{"formula": "LaPt3Ge", "sg": "Cmcm", "xc": "r2SCAN meta-GGA", "colour CIELAB (L*)": 75, "colour CIELAB (a*)": 2, "colour CIELAB (b*)": 0.00, "colour CIELAB (C*)": 2}
{"formula": "Nb2PdSe4S2", "sg": "C2/m", "xc": "r2SCAN+rVV10", "colour CIELAB (L*)": 68, "colour CIELAB (a*)": 0.00, "colour CIELAB (b*)": -1, "colour CIELAB (C*)": 1}
{"formula": "Pt2CuAl", "sg": "P4/mmm", "xc": "r2SCAN meta-GGA", "colour CIELAB (L*)": 81, "colour CIELAB (a*)": 1, "colour CIELAB (b*)": 3, "colour CIELAB (C*)": 4}
{"formula": "Mg14GaAl", "sg": "Amm2", "xc": "r2SCAN meta-GGA", "colour CIELAB (L*)": 96, "colour CIELAB (a*)": 0.00, "colour CIELAB (b*)": 0.00, "colour CIELAB (C*)": 0.00}
{"formula": "Mg4PdPt5", "sg": "Pmmm", "xc": "r2SCAN meta-GGA", "colour CIELAB (L*)": 82, "colour CIELAB (a*)": -2, "colour CIELAB (b*)": 4, "colour CIELAB (C*)": 5}
{"formula": "ScPd8Al2", "sg": "Immm", "xc": "r2SCAN meta-GGA", "colour CIELAB (L*)": 79, "colour CIELAB (a*)": 3, "colour CIELAB (b*)": -2, "colour CIELAB (C*)": 3}
{"formula": "PdZn", "sg": "C2/m", "xc": "r2SCAN meta-GGA", "colour CIELAB (L*)": 81, "colour CIELAB (a*)": 1, "colour CIELAB (b*)": 8, "colour CIELAB (C*)": 8}
{"formula": "Ce6Mg23As", "sg": "Fm-3m", "xc": "r2SCAN meta-GGA", "colour CIELAB (L*)": 81, "colour CIELAB (a*)": 2, "colour CIELAB (b*)": -1, "colour CIELAB (C*)": 2}
{"formula": "PdAu8In2", "sg": "C2/m", "xc": "r2SCAN meta-GGA", "colour CIELAB (L*)": 85, "colour CIELAB (a*)": 1, "colour CIELAB (b*)": 8, "colour CIELAB (C*)": 8}
{"formula": "Sc6AsP3S2", "sg": "C2/m", "xc": "r2SCAN meta-GGA", "colour CIELAB (L*)": 63, "colour CIELAB (a*)": 0.00, "colour CIELAB (b*)": -5, "colour CIELAB (C*)": 5}
{"formula": "Sc4AgZn3", "sg": "R-3m", "xc": "r2SCAN meta-GGA", "colour CIELAB (L*)": 73, "colour CIELAB (a*)": 2, "colour CIELAB (b*)": 0.00, "colour CIELAB (C*)": 2}
{"formula": "Hf2AgAu", "sg": "Pmma", "xc": "r2SCAN meta-GGA", "colour CIELAB (L*)": 76, "colour CIELAB (a*)": 1, "colour CIELAB (b*)": -7, "colour CIELAB (C*)": 7}
{"formula": "Pd2ZrSb", "sg": "P6_3/mmc", "xc": "r2SCAN meta-GGA", "colour CIELAB (L*)": 73, "colour CIELAB (a*)": 4, "colour CIELAB (b*)": -1, "colour CIELAB (C*)": 4}
{"formula": "Sc3NiCu2Zn3", "sg": "P-62m", "xc": "r2SCAN meta-GGA", "colour CIELAB (L*)": 82, "colour CIELAB (a*)": -7, "colour CIELAB (b*)": 7, "colour CIELAB (C*)": 10}
{"formula": "ScPt6Cu", "sg": "P4/mmm", "xc": "r2SCAN meta-GGA", "colour CIELAB (L*)": 82, "colour CIELAB (a*)": -5, "colour CIELAB (b*)": -3, "colour CIELAB (C*)": 6}
{"formula": "CaNi12P6", "sg": "R-3m", "xc": "r2SCAN meta-GGA", "colour CIELAB (L*)": 72, "colour CIELAB (a*)": 3, "colour CIELAB (b*)": 2, "colour CIELAB (C*)": 3}
{"formula": "Mg3Pd2Cu", "sg": "Cmmm", "xc": "r2SCAN meta-GGA", "colour CIELAB (L*)": 85, "colour CIELAB (a*)": 6, "colour CIELAB (b*)": 7, "colour CIELAB (C*)": 9}
{"formula": "CaRhGa6", "sg": "P4/mmm", "xc": "r2SCAN meta-GGA", "colour CIELAB (L*)": 80, "colour CIELAB (a*)": 1, "colour CIELAB (b*)": 0.00, "colour CIELAB (C*)": 1}
{"formula": "BaIn6", "sg": "Cmcm", "xc": "r2SCAN meta-GGA", "colour CIELAB (L*)": 85, "colour CIELAB (a*)": 0.00, "colour CIELAB (b*)": -1, "colour CIELAB (C*)": 1}
{"formula": "V6RuIr", "sg": "Amm2", "xc": "r2SCAN meta-GGA", "colour CIELAB (L*)": 82, "colour CIELAB (a*)": 2, "colour CIELAB (b*)": 3, "colour CIELAB (C*)": 3}
{"formula": "Ir2PdZn4", "sg": "I4/mmm", "xc": "r2SCAN meta-GGA", "colour CIELAB (L*)": 78, "colour CIELAB (a*)": -1, "colour CIELAB (b*)": 7, "colour CIELAB (C*)": 7}
{"formula": "SrCaAgSn", "sg": "F-43m", "xc": "r2SCAN meta-GGA", "colour CIELAB (L*)": 75, "colour CIELAB (a*)": 8, "colour CIELAB (b*)": -6, "colour CIELAB (C*)": 10}
{"formula": "ScZr4P5", "sg": "I4/mmm", "xc": "r2SCAN meta-GGA", "colour CIELAB (L*)": 66, "colour CIELAB (a*)": 0.00, "colour CIELAB (b*)": -3, "colour CIELAB (C*)": 3}
{"formula": "Sr3Ni2Al7", "sg": "R-3m", "xc": "r2SCAN meta-GGA", "colour CIELAB (L*)": 76, "colour CIELAB (a*)": 1, "colour CIELAB (b*)": 0.00, "colour CIELAB (C*)": 1}